{"compound": "Cs3MnI5", "space_group": "I4/mcm", "system": "neutral I vacancy (next to 6 Cs), 36-atom cell, chemical potentials of the pure elements", "method": "MACE-MPA-0 (machine-learned potential)", "defect formation energy [eV]": 1.71}